Compound; Space group; Functional; Remark; Formation energy per atom [eV/atom]
SrPtAs; P63/mmc; HSE06; doubtful: it includes the strain energy of another functional's geometry; -1.1
MgLi2SnSe4; I-4; rSCAN; doubtful: it includes the strain energy of another functional's geometry; -1.1
IrPdGeSi; Cmmm; optPBE-vdW; -; -0.2
ZnZrSc2; P4/mmm; PET-OMat-S (machine-learned potential); -; -0.2